Calculated properties

compound  symmetry  case  theory  result
Cu2NiWO5  P-1  -  r2SCAN+U  ΔEf -1.42 eV/atom
TiY2BaO6  C2/m  -  r²SCAN  D_calc 5.61 g/cc; energy above the lowest-energy combination of other phases 80 meV/atom; cohesive energy per atom 6.76 eV/atom
gallium(I) selenide  I41/amd  -  r2SCAN+rVV10  ΔEf -0.32 eV/atom
PtSb2S4  P-1  -  r2SCAN+rVV10  ΔEf -0.30 eV/atom
Mo3As5  C2/m  -  r2SCAN+rVV10  mean atomic volume 17.7 Å³/atom
Zn2Sr2SiN4  Pnma  -  r²SCAN  magnetization M 0.00 Bohr magnetons per atom
Ba2OsC2  Pnma  -  r²SCAN  mean atomic volume 23.3 Å³/atom
Sr5As2S2  Cmcm  -  r²SCAN  mean atomic volume 31.6 Å³/atom
SnAuF3  P-1  -  r2SCAN+rVV10  magnetization M 0.00 Bohr magnetons per atom
AlSc3Te6  P-3m1  spin-unpolarized  r2SCAN+rVV10  ΔEf -1.18 eV/atom
AlSiCN  P3m1  -  diffusion Monte Carlo on cohesion (with LDA's fixed nodes)  cohesive energy E_coh from diffusion quantum Monte Carlo 6.10 eV/atom
Hf2Mn3Al  R-3m  (11-20) surface  r²SCAN  surface energy γ 2.10 J m-2
Fe2Ni2Ir  I4/mmm  -  r²SCAN  D_calc 11.63 g/cc; energy above the lowest-energy combination of other phases 53 meV/atom; cohesive energy per atom 5.26 eV/atom; density of states at the Fermi energy 0.42 per eV per atom
Rh4Mn3Ge  Im-3m  -  r2SCAN+rVV10  magnetization M 1.66 Bohr magnetons per atom
NbCr2C2  Cmcm  -  r²SCAN  D_calc 6.69 g/cc; energy above the lowest-energy combination of other phases 189 meV/atom; cohesive energy per atom 5.80 eV/atom; density of states at the Fermi energy 0.43 per eV per atom
MoNiKO4F  C2/c  -  r²SCAN  magnetization M 0.00 Bohr magnetons per atom